compound	system	theory	remark	initial-state Bader charge of F (no core hole) [e]	final-state partial charge on F from Bader analysis, including the charge of the core hole [e]	adsorbate Bader electron gain in the core-hole state (overstates charge transfer)
aminated monoclinic HfO2(001) (bridging NH2: 3.8 nm⁻², bridging OH: 3.8 nm⁻²)	F atom (in F5W; bonded to W, and to Hf of the surface) of reacted WF6 (split into F5H2NW (with NH2 from the slab, on Hf and O) and F (on Hf)), coverage 0.95 per nm²	r2SCAN on r2SCAN+rVV10 geometries	the surface is metastable, as it has a lower form; other products may be lower	-0.71	-0.02	0.32